| crystal | space group | case | functional | electronic density of states near the Fermi level (within about 0.4 eV) [states/eV per atom] |
|---|---|---|---|---|
| SnSbAs₂ | R3m, #160 | tin-site bismuth (Bi_Sn), 1/7 substitution | vdW-DF2 | 0.504 |